DFT results

Q: What does DFT-LDA give for willemite-II Si$_{3}$N$_{4}$ (space group I$\bar{4}$3d, #220) (uniaxially strained by +1% along [111])?
A: The E$_{strain}$ is 1.413 meV atom⁻¹ and the uniaxial stress (+ tensile, − compressive) is 5.027 GPa.